Computed values

When orthorhombic ordered MgIn0.5Ga2.5 [Pbam] is calculated with DFT (r2SCAN), the nearest neighbours (Mg–Ga) is 2.87 Å, the nearest neighbours (Ga–Ga) is 2.90 Å and the nearest neighbours (In–Ga) is 3.01 Å.

When monoclinic Au5Ba12Pt2 [C2/m] is calculated with DFT (r2SCAN), the nearest neighbours (Ba–Pt) is 3.07 Å and the nearest neighbours (Ba–Au) is 3.13 Å.

We ran r²SCAN+U on Ba2MnPdO6 [R-3m] and found that its nearest neighbours (Mn–O) is 1.91 Å, its nearest neighbours (Pd–O) is 2.00 Å and its nearest neighbours (Ba–O) is 2.81 Å.

We ran DFT (r2SCAN) on triclinic Mn3S12Sb4Sm2 [P-1] and found that its nearest neighbours (Mn–S) is 2.43 Å, its nearest neighbours (Sb–S) is 2.47 Å and its nearest neighbours (Sm–S) is 2.87 Å.

When D023 Pd3Tl is calculated with DFT (r2SCAN), the nearest neighbours (Pd–Pd) is 2.82 Å and the nearest neighbours (Pd–Tl) is 2.83 Å.

We ran DFT (r2SCAN) on trigonal Ca3P2S8 [P-3m1] and found that its nearest neighbours (P–S) is 1.99 Å and its nearest neighbours (Ca–S) is 2.72 Å.

We ran r²SCAN+rVV10 on Cs2Ag3Br5 [C2/m] and found that its nearest neighbours (Ag–Br) is 2.68 Å and its nearest neighbours (Cs–Br) is 3.53 Å.

We ran DFT (r2SCAN) on monoclinic PS3Sc6 [P21/m] and found that its nearest neighbours (Sc–S) is 2.48 Å and its nearest neighbours (Sc–P) is 2.64 Å.

We ran DFT (r2SCAN) on tetragonal InPt9Sn2 [P4/mmm] and found that its nearest neighbours (Pt–Sn) is 2.82 Å, its nearest neighbours (Pt–Pt) is 2.83 Å and its nearest neighbours (Pt–In) is 2.84 Å.

We ran DFT (r2SCAN) on tetragonal Cu3Sc2Y [P4/mmm] and found that its nearest neighbours (Sc–Cu) is 2.77 Å and its nearest neighbours (Y–Cu) is 3.02 Å.

When tetragonal AuFe2Pd3 [P4/mmm] is calculated with DFT (r2SCAN), the nearest neighbours (Fe–Pd) is 2.63 Å and the nearest neighbours (Au–Au) is 2.76 Å.

We ran r²SCAN+rVV10 on monoclinic K2PbTe6Th2 [C2/m] and found that its nearest neighbours (Th–Te) is 3.13 Å, its nearest neighbours (Pb–Te) is 3.26 Å and its nearest neighbours (K–Te) is 3.50 Å.

We ran DFT (r2SCAN) on Ca2Ni15Al2 [R-3m] and found that its nearest neighbours (Ni–Ni) is 2.37 Å, its nearest neighbours (Ni–Al) is 2.50 Å and its nearest neighbours (Ca–Ni) is 2.94 Å.

We ran r²SCAN+rVV10 on Rb5AgO2(CO3) [Pmm2] and found that its nearest neighbours (C–O) is 1.29 Å, its nearest neighbours (Ag–O) is 2.01 Å and its nearest neighbours (Rb–O) is 2.71 Å.

We ran r²SCAN+rVV10 on monoclinic PRbSe4Sr [P21/m] and found that its nearest neighbours (P–Se) is 2.20 Å, its nearest neighbours (Sr–Se) is 3.11 Å and its nearest neighbours (Rb–Se) is 3.50 Å.

When Y5Ni2Al [I4/mcm] is calculated with DFT (r2SCAN), the nearest neighbours (Ni–Ni) is 2.69 Å, the nearest neighbours (Y–Ni) is 2.86 Å and the nearest neighbours (Y–Al) is 3.23 Å.

We ran r²SCAN+U on orthorhombic Ba3Cu3InO12Sc3 [I222] and found that its nearest neighbours (Cu–O) is 1.94 Å, its nearest neighbours (Sc–O) is 2.01 Å, its nearest neighbours (In–O) is 2.10 Å and its nearest neighbours (Ba–O) is 2.67 Å.

When monoclinic CoCrSe4 [C2/m] is calculated with r²SCAN+rVV10, the nearest neighbours (Co–Se) is 2.38 Å and the nearest neighbours (Cr–Se) is 2.46 Å.

When monoclinic Si2Sr3Zn2 [C2/m] is calculated with DFT (r2SCAN), the nearest neighbours (Si–Si) is 2.50 Å, the nearest neighbours (Zn–Si) is 2.52 Å and the nearest neighbours (Sr–Zn) is 3.15 Å.

When triclinic Ga2In5Sn [P-1] is calculated with DFT (r2SCAN), the nearest neighbours (Ga–Ga) is 2.75 Å, the nearest neighbours (In–Ga) is 2.82 Å, the nearest neighbours (In–Sn) is 3.01 Å and the nearest neighbours (In–In) is 3.15 Å.

We ran DFT (r2SCAN) on orthorhombic Ge2U [Cmmm] and found that its nearest neighbours (Ge–Ge) is 2.62 Å and its nearest neighbours (U–Ge) is 2.96 Å.

When CaTi2Pt2 [I4/mmm] is calculated with DFT (r2SCAN), the nearest neighbours (Ti–Pt) is 2.55 Å and the nearest neighbours (Ca–Pt) is 3.36 Å.

We ran r²SCAN+rVV10 on K3Gd(C2O4)3·3H2O [P-1] and found that its nearest neighbours (H–O) is 0.97 Å, its nearest neighbours (C–O) is 1.24 Å, its nearest neighbours (Gd–O) is 2.40 Å and its nearest neighbours (K–O) is 2.65 Å.

We ran DFT (r2SCAN) on orthorhombic Cu2MnTe4 [Imma] and found that its nearest neighbours (Cu–Te) is 2.53 Å and its nearest neighbours (Mn–Te) is 2.72 Å.

When triclinic Ba2Li2O40P12Pb7 [P-1] is calculated with DFT (r2SCAN), the nearest neighbours (P–O) is 1.49 Å, the nearest neighbours (Li–O) is 1.90 Å, the nearest neighbours (Pb–O) is 2.38 Å and the nearest neighbours (Ba–O) is 2.71 Å.

We ran DFT (r2SCAN) on TiWRe [Cmcm] and found that its nearest neighbours (W–Re) is 2.66 Å and its nearest neighbours (Ti–Re) is 2.69 Å.

When orthorhombic C3H7NNiO7 [P212121] is calculated with r²SCAN+U+rVV10, the nearest neighbours (H–O) is 1.01 Å, the nearest neighbours (N–H) is 1.03 Å, the nearest neighbours (H–C) is 1.10 Å, the nearest neighbours (C–O) is 1.25 Å and the nearest neighbours (Ni–O) is 2.04 Å.

When orthorhombic Ge2RuY3 [Pnma] is calculated with DFT (r2SCAN), the nearest neighbours (Ru–Ge) is 2.55 Å and the nearest neighbours (Y–Ru) is 2.81 Å.

When orthorhombic Ag8MgSn2 [Immm] is calculated with DFT (r2SCAN), the nearest neighbours (Ag–Ag) is 2.84 Å, the nearest neighbours (Ag–Sn) is 2.89 Å and the nearest neighbours (Mg–Ag) is 2.90 Å.

We ran r²SCAN+rVV10 on monoclinic AgBa6N2 [C2/m] and found that its nearest neighbours (Ba–N) is 2.49 Å and its nearest neighbours (Ba–Ag) is 3.37 Å.

We ran r²SCAN+rVV10 on monoclinic F8Hg2In [C2/m] and found that its nearest neighbours (In–F) is 2.06 Å and its nearest neighbours (Hg–F) is 2.12 Å.

We ran DFT (r2SCAN) on hexagonal AsCHfTi [P-6m2] and found that its nearest neighbours (Ti–C) is 2.24 Å, its nearest neighbours (Hf–C) is 2.29 Å, its nearest neighbours (Ti–As) is 2.61 Å and its nearest neighbours (Hf–As) is 2.71 Å.